Q: What does r2SCAN + one-dimensional multiphonon theory with HSE06 coupling give for the As-As pair (As(N)–As(N)) in gallium(III) nitride (net spin 1 μB at charge +1 and 0 μB at charge 0) (remark: such values missed their lab check badly, and real capture can be far faster)?
A: The direct multiphonon capture cross-section at 300 K (hole capture at charge 0) is 5.2e-15 cm².

Q: What does r2SCAN+rVV10 give for 6-atom Fe cluster on a free-standing MoS₂ monolayer with 1/16 of the top-layer S atoms removed (lowest form found, unreacted with the surface) (remark: this method missed its lab check; each separated part has a vacancy of its own)?
A: The binding energy per atom against isolated adatoms (positive if bound) is -0.37 eV and the energy to detach one atom as an isolated adatom is -0.62 eV.

Q: What does harmonic transition-state theory on rev-vdW-DF2 give for the reaction Pt(CH3)2(CO)2* + H* → Pt(CH3)(CO)2* + CH4* on Si-terminated PtSi(011) (axes b < a < c) precovered with 2.5 H per nm² (1.58 nm² cell) (remark: this method missed its lab check on clean surfaces' barriers; it may split as it lands; may be too fast, as any rise to the separated fragments isn't counted)?
A: The log10 of the forward rate constant in s⁻¹ (200 °C, per site at unit coverages) is 1.4, the log10 of the forward rate constant in s⁻¹ (300 °C, per site at unit coverages) is 3.5 and the log10 of the forward rate constant in s⁻¹ (400 °C, per site at unit coverages) is 4.9.

Q: What does PBEsol give for the open [11-2] step on the (111) surface of platinum (Fm-3m, no. 225) (unreconstructed, one layer high, from the vicinal (132) surface with terraces 5.5 Å wide) (remark: the same calculation in r2SCAN+rVV10 missed its lab check)?
A: The step formation energy per period is 896 meV and the step formation energy per length is 186.9 meV/Å.

Task: estimate the PBE0-D3(BJ)/SMD//B3LYP-D4 result for the breaking of the silicon-silicon bond in Si(SiH₃)(OH)₂-SiH₃ (a molecular model of silicon) by the HF₂⁻ ion in water (no further explicit waters, etchant at 1 mol/L, associative path) (remark: this method missed its lab check; with so few waters the separated reactants lie too high, so the etchant seems too reactive).
Answer: Gibbs energy of the reactant complex relative to the separated reactants (25 °C) -4.9 kJ/mol, Gibbs energy of the first transition state relative to the separated reactants (Si-F forms, 25 °C) 33.3 kJ/mol, Gibbs energy of the intermediate relative to the separated reactants (adduct, 25 °C) 19.5 kJ/mol, Gibbs energy of the second transition state relative to the separated reactants (Si-Si breaks and 2 H transfers, 25 °C) 39.3 kJ/mol and Gibbs energy of the product complex relative to the separated reactants (25 °C) -105.4 kJ/mol

Q: What does HSE06 give for a Pd interstitial defect in Al₇InN₈ (Cm, no. 8) (an ordered alloy, with the pure elements as reservoirs) (remark: a lower state may be missing; a hybrid suits this metal reservoir poorly; not checked against measurements)?
A: The formation energy with Fermi level in mid gap is 4.99 eV, the most stable charge with Fermi level in mid gap is 0.00 e, the formation energy with Fermi level at valence band top (charge +3) is 2.12 eV, the formation energy with Fermi level at valence band top (charge +2) is 2.37 eV, the formation energy with Fermi level at valence band top (charge +1) is 3.44 eV and the formation energy with Fermi level at valence band top (charge 0) is 4.99 eV.

Q: What does rev-vdW-DF2 give for the band of the rock of CH3 bonded to C (mixed with the Hf-N stretch of N bonded to two C and Hf; rock of CH2 bonded to C and N; the lower in wavenumber of 2 such; one mode per cell) at the reacting site after the step Si-H* + Hf(NEt2)4 → Si-Hf(NEt2)3* + HNEt2 on Si(100)-(2×1), with one H on each dimer atom (1.2 nm² cell) (remark: the product may have lower forms)?
A: The harmonic wavenumber is 579 cm-1.

Q: What does ωB97M-V/C-PCM//B3LYP-D4 give for the rupture of the Si–N linkage of SiF₃–NHSiF₃ (a molecular model of silicon nitride) on reaction with the F⁻ ion in water (3 further explicit waters, etchant at 1 mol/L, associative path) (remark: this method missed its lab check)?
A: The Gibbs energy of the fourth transition state relative to the separated reactants (Si-N breaks, 25 °C) is -58.6 kJ/mol and the Gibbs energy of the product complex relative to the separated reactants (25 °C) is -80.0 kJ/mol.

Q: What does HSE06 on r2SCAN geometries give for a Zn atom (bonded to 4 O at 1.90 to 2.01 Å) in amorphous InGaZnO_x (In/Ga/Zn molar ratio 5/1/3) (defect-free, quenched sample 6) (remark: such values missed their lab check; a learned potential made the glass)?
A: The quadrupole coupling C_Q of ⁶⁷Zn is -20.4 MHz.

Task: estimate the B3LYP-D4/C-PCM result for the second transition state in the aqueous cleavage of the Ge-H bond of GeH2(SiH3)-H (a cluster model of SiGe) by NH2O⁻ (3 further explicit waters, etchant at 1 mol/L, associative path; at this point: Ge-H breaks and H transfer).
Answer: Ge-H distance (bond to the leaving group) 2.198 Å and magnitude of the imaginary frequency 823 cm-1

Task: estimate the HSE06 on r2SCAN+rVV10 geometries result for ZrO₂ (polar orthorhombic Pca2₁) doped with Zn on 3.12% of the cation sublattice and charge-balanced by vacancies on 1.56% of O sites ((001) film at +2% biaxial strain, one quasi-random Zr31ZnO63 cell, uniform polarization reversal with oxygen crossing the cation planes, through Pbcm) (remark: not checked against measurements).
Answer: switching barrier 173.5 meV per formula unit

Q: What does r2SCAN molecular dynamics give for the recoil ejection of Ge from the surface of clean (100) surface of Si₀.₅Ge₀.₅ with a p(2×2) arrangement of buckled dimers (kick along the outward normal to the Ge atom, which has 3 Ge-Ge and 1 Ge-Si bonds to the surface and lies 1.50 Å below the highest atom, 1.22 nm² cell at 0 K, one trajectory after a recoil of 9.73 eV)?
A: The kinetic energy of the Ge along the normal (at 10.19 fs) is 8.91 eV, the kinetic energy of the Ge along the normal (at 21.73 fs) is 7.25 eV, the kinetic energy of the Ge along the normal (at 34.34 fs) is 5.98 eV, the kinetic energy of the Ge along the normal (at 45.49 fs) is 5.34 eV, the kinetic energy of the Ge along the normal (at 59.56 fs) is 4.63 eV and the kinetic energy of the Ge along the normal (at 74.88 fs) is 3.71 eV.

Task: estimate the r2SCAN-D4/SMD//B3LYP-D4 result for the Ge(GeH₃)(OH)₂-H + H₂O₂ reaction (Ge–H oxidation, aqueous, Ge cluster model) (3 further explicit waters, etchant at 1 mol/L, multistep oxidation) (remark: this method missed its lab check; ωB97M-V's barriers for Ge and SiGe are far above those from measured etch rates).
Answer: Gibbs energy barrier at 25 °C (largest rise from the reactants or any minimum reached first) 101.2 kJ/mol and log10 of the Eyring rate per bond in s⁻¹ (25 °C, 1 mol/L of etchant) -4.9

Task: estimate the r2SCAN on HSE06 geometries result for the H-N pair (Hᵢ–N(O)) in cubic yttrium(III) oxide (charge -1, spin 1/2, about C1 symmetry, nucleus: Y with 6 O at 2.27 to 2.35 Å, 3.76 Å from the atom with the most spin) (remark: this charge is never the stable one).
Answer: net spin on the atom (in its Voronoi cell) 0.137 electrons

Q: What does r2SCAN+rVV10 on rev-vdW-DF2 geometries give for an ordered monolayer of the amine C8H19N (R-NH2 → RNH2*, R = octyl) on pristine (111) facet of Ni (remark: not checked against measurements; a small difference, which magnifies errors; at one density or more, not every molecule is bonded to the surface)?
A: The reaction energy per added molecule (on going from 4.81 to 5.50 per nm², negative if favourable) is -1.0 eV.

Task: estimate the PBEsol (partly with r2SCAN force constants) + T-matrix result for Na replacing Ga in gallium(III) phosphide (charge -2) (remark: not checked against measurements; the defect's scattering is probably a little low; a charged defect's resonance can depend on the cell's size).
Answer: lowest resonant phonon-scattering frequency (sharp or broad, from the scattering phase shifts) 1.7 THz

Q: What does RPBE//rev-vdW-DF2 give for SiH₂Cl(ads) on Mo₃Si(110) with Si termination and a precoverage of 8.9 Si/nm² (1.35 nm² cell) (remark: the same calculation in rev-vdW-DF2 missed its lab check on clean surfaces)?
A: The formation energy (against SiH4(g), HCl(g) and H2(g)) is -0.81 eV and the change in adsorption energy from the clean surface (positive if weaker) is 0.55 eV.

Task: estimate the r2SCAN result for Ga replacing As near the interface of Al₂O₃ on As-terminated GaAs(001) (1.5 Å into the GaAs from interface 2, the lower As-terminated (001) face of GaAs against Al2O3, at a site bonded to 1 Al + 1 As + 2 Ga) (remark: one site in one model; a metastable level in HSE06; includes a wider rearrangement of the stack; not converged with the cell's size; the same calculation in HSE06 missed its lab check).
Answer: transition level above valence band of GaAs (+2/+1) 0.00 eV and transition level above valence band of GaAs (+1/0) 0.15 eV

Task: estimate the r2SCAN result for an O atom (bonded to 1 Ga and 2 Zn at 1.83 to 1.99 Å) in amorphous Ga-Zn oxide (Ga:Zn = 1:2) (defect-free, quenched sample 7) (remark: such values missed their lab check; a learned potential made the glass).
Answer: quadrupole coupling C_Q of ¹⁷O 3.84 MHz and field-gradient asymmetry η 0.77

Q: What does r2SCAN with half a core hole give for an O atom (neighbours In at 2.06 Å (which has 5 O), In at 2.09 Å (6 O), In at 2.11 Å (5 O)) in amorphous indium gallium oxide with an atomic In:Ga ratio of 3:1 (defect-free, quenched sample 6, 1 eV broadening, energy scale calibrated to ZnO's measured peak) (remark: not checked against measurements; a learned potential made the glass)?
A: The peak cross-section of the O K-edge absorption (1st of 3 peaks) is 1.17 Mb, the peak cross-section of the O K-edge absorption (2nd of 3 peaks) is 0.90 Mb and the peak cross-section of the O K-edge absorption (3rd of 3 peaks) is 0.80 Mb.

Task: estimate the r2SCAN result for H at the coincidence-site interface formed by joining Cu(111) to Mo(110) (one solute atom per 1.11 nm², matched at 10:8 surface cells, rotated by 5.3°, Mo strained by 0.3% and -1.7%) (remark: this method missed its lab check; an idealized interface, with no sites tried inside the Mo; the conductor would break within itself first).
Answer: Rice-Wang change in the work of separation per solute atom (negative if embrittling) (solute on the Cu fracture surface) -0.35 eV and change in the work of separation per area (solute on the Cu fracture surface) -0.05 J/m²

Q: What does r2SCAN-D4//ωB97X-D3(BJ) give for the reactant complex of the gas-phase oxidative addition Mo(EtCp)2 + CH3CH2I → Mo(C2H5)(EtCp)2I (triplet) (remark: not checked against measurements)?
A: The enthalpy at 298 K relative to the separated reactants is -12.0 kJ/mol.

Q: What does harmonic transition-state theory on rev-vdW-DF2 give for the reaction CO* → C* + O* on Si-terminated NbSi2(10-12) precovered with 13.7 Si per nm² (1.53 nm² cell) (remark: this method missed its lab check on clean surfaces' barriers; the layer has a lower arrangement that the search missed; the surface itself rearranges)?
A: The log10 of the backward rate constant in s⁻¹ (300 °C, per site at unit coverages) is -5.2 and the log10 of the reaction probability per collision from the gas (300 °C) is -1.4.

Q: What does HSE06 ΔSCF give for an N atom (bonded to 1 Si at 1.78 Å and 3 Ga at 1.88 to 1.96 Å; 1.9 Å from the defect's centre; 0.9 Å into the GaN from the interface) at a Ga dangling bond (backed by three N) (charge +1; 1.0 Å into the GaN from the interface) in a stack of SiO2 on GaN(1-100) (remark: atoms' shifts narrowly missed their lab check; one small model of the interface)?
A: The core-level N 1s binding-energy shift (relative to the mean line inside the GaN without the defect) is 1.08 eV.